Computed values

chlorine interstitial (Cl_i) in a-InGaZnO$_4$ quenched at a rate of 3 K/ps, at a site where it rests at charge -1 as a chloride ion, with Cl bonded to Ga at 2.56 Å, Zn at 2.78 Å, Zn at 2.79 Å, Fermi level at the conduction band minimum, against ½Cl2 / DD-PBE0 (remark: a learned potential made the glass; not checked against measurements; one site in one model) / energy of formation for charge state -1: -1.07 eV
cluster of 4 Sn atoms on the bare MgO(100) surface, lowest form found, unreacted with the surface / GGA-PBEsol (remark: the same calculation in r2SCAN+rVV10 missed its lab check; the flat form isn't level) / E$_b$ = [n E$_{adatom}$/slab − E$_{cluster}$/slab − (n − 1) E$_{slab}$]/n: 1.49 eV / energy cost of splitting off one atom as an isolated adatom: 2.45 eV / splitting energy into 2-atom + 2-atom adsorbed clusters: 1.85 eV
wurtzite AlN with Hf on 4.17% of the cation sites and C on 4.17% of the anion sites, stress-free, one quasi-random Al46Hf2C2N46 cell / r2SCAN+rVV10 (remark: not checked against measurements) / cell parameter a: 3.139 Å / unit-cell edge c: 4.960 Å
wurtzite Al$_{0.83}$Sc$_{0.17}$N doped with 2.08% Gd on the cation sites, stress-free, one quasi-random Al39Sc8GdN48 cell / r2SCAN+rVV10 / effective CN of N: 3.8 / mean bond distance of N to its bonded neighbours: 1.921 Å
gas-phase reaction SiHBr3 → SiBr3 + H / PBE0-D3(BJ) / reactant Si-H distance to the leaving group: 1.471 Å / total Mayer-Wiberg bond order to the leaving ligand: 0.87 / compliance-based force constant of the bond that breaks: 299 N/m / Bader charge of the leaving ligand in the reactant: -0.63 e / electronic dissociation energy to unrelaxed fragments: 364 kJ mol⁻¹
AlHI adsorbed on Mo(110) / rev-vdW-DF2 (remark: an adsorbate has partly split; some starts fell apart, so it may be short-lived) / shortest Al–Mo bond length between adsorbate and surface: 2.61 Å / shortest H–Mo bond length between adsorbate and surface: 1.87 Å / shortest I–Mo bond length between adsorbate and surface: 2.88 Å / Al–H bond length in the adsorbate: 1.81 Å / Al–I bond length in the adsorbate: 3.09 Å
an isolated pair of neutral Ca and W atoms, lowest electronic state found, relative to the separate atoms / scalar-relativistic PBE0 (remark: not checked against measurements) / potential energy of interaction with the atoms 0.3 Å apart: 8431.5 eV / potential energy of interaction with the atoms 0.35 Å apart: 5627.8 eV / potential energy of interaction with the atoms 0.4 Å apart: 3863.2 eV / potential energy of interaction with the atoms 0.45 Å apart: 2702.2 eV / potential energy of interaction with the atoms 0.5 Å apart: 1936.5 eV / potential energy of interaction with the atoms 0.6 Å apart: 1066.3 eV
tantalum nitride (TaN) (P$\bar{6}$m2), O diffusing interstitially, in the slowest direction, within the (001) plane / PBEsol + harmonic transition-state theory on rescaled r2SCAN geometries and vibrations (remark: not checked against measurements; a lower path may have been missed; most of the impurity would be trapped at vacancies, so a measured diffusivity would be lower) / log10 of the diffusion coefficient in m²/s at 100 °C: -65.2 / log10 of the diffusion coefficient in m²/s at 400 °C: -38.7 / log10 of the diffusion coefficient in m²/s at 800 °C: -26.3 / diffusion E$_a$ (local Arrhenius slope, 400 °C): 4.42 eV / log₁₀ of the diffusivity prefactor in m²/s at 400 °C: -5.6
clean W(110), reaction Cl* + SiMe3* → SiMe3Cl (ligand's removal by a reducing agent's fragment; following SiMe3Cl → SiMe3* + Cl*; the grafted Si is bonded to three W of the surface), 1.13 nm² cell / transition-state theory on RPBE//r2SCAN+rVV10 (remark: not checked against measurements; a higher saddle may lie on the way; the products lie above the transition state) / common logarithm of the reaction rate constant over the barrier (s⁻¹) at T = 100 °C: -8.6 / common logarithm of the reaction rate constant over the barrier (s⁻¹) at T = 200 °C: -3.7 / common logarithm of the reaction rate constant over the barrier (s⁻¹) at T = 300 °C: -0.6 / common logarithm of the reaction rate constant over the barrier (s⁻¹) at T = 400 °C: 1.7
gas-phase reaction SiEt4 → SiHEt3 + C2H4 / r2SCAN-D4//PBE0-D3(BJ) (remark: not checked against measurements) / enthalpy of reaction at 298 K: 133.8 kJ mol⁻¹
bulk SiGe (F-43m) in which B substitutes for 6.25% of the Ge (N_B = 1.5×10²¹ cm⁻³), ordered alloy, periodic array of neutral dopants, at the undoped r2SCAN lattice, no spin-orbit coupling / TASK on r2SCAN geometries (remark: not checked against measurements) / distance of E$_F$ below the VB edge: 0.488 eV / conduction band edge energy measured from the Fermi level: 1.540 eV
perovskite BaTiO$_3$:Sn (5 Sn_Ti per 8 f.u.), one quasi-random cell, stress-free / r2SCAN+rVV10 (remark: not checked against measurements) / ΔE$_f$ w.r.t. 0.375 BaTiO$_3$ + 0.625 BaSnO$_3$ (both perovskite): -3.0 meV per formula unit